Computed values

Crystal; Method; Remark; Reaction energy for separately adsorbed reactants and products [eV]
*SiHN(C(CH3)(NCH3))(CH3) → *SiN(C(CH3)(NCH3))(CH3) + *H over Ru(10-11); r2SCAN+rVV10//rev-vdW-DF2; not checked against measurements; -0.62
CH3C(CH3)N* → CH3C(CH2)N* + H* on Mo(111); rev-vdW-DF2; not checked against measurements; -0.51